DFT results

Calculations on Ir$_\text{Zr}$ in baddeleyite (O$_{2}$Zr) (charge +1, spin 1, about C1 symmetry, nucleus: Zr with 7 O at 2.04 to 2.27 Å, 3.21 Å from the atom with the most spin) with DD-PBE0 on HSE06 geometries (remark: not checked against measurements; the ground state is unsure) yield a ⁹¹Zr nuclear quadrupole coupling constant (NQCC) of 26.5 MHz.